Calculated properties

With DFT (PBEsol), we obtain for GeRb2Te4Zn (space group I-42m) an average electron effective mass of 0.31 m_e.
Calculations on MoS4Sr (space group I41/a) with LDA+U yield an average electron effective mass of 1.03 m_e.
Calculations on Ba2MgO6Se (space group Fm-3m) with r2SCAN meta-GGA yield an average electron effective mass of 0.33 m_e.
Calculations on Al3NP2 (space group Imm2) with HLE17 yield an average electron effective mass of 0.46 m_e.